First-principles data

Calculations on the Sb_Si–N_i center in diamond cubic Si [Fd-3m] (charge +1, spin 1/2, about Cs symmetry, nucleus: Si with 3 Si at 2.34 to 2.36 Å and 1 Sb at 2.66 Å, 5.89 Å from the atom with the most spin) with DD-PBE0 on HSE06 geometries (remark: sensitive to the k-mesh; the isotropic part lacks core polarization) yield an isotropic part of the ²⁹Si hyperfine tensor of -71.9 MHz and an anisotropic ²⁹Si hyperfine constant b (A∥ = a + 2b) of -12.3 MHz.